Simulation summary

Q: What does PBEsol give for Si35C34O (space group P3)?
A: The calculated maximum gap around the Fermi energy is 1.427 eV.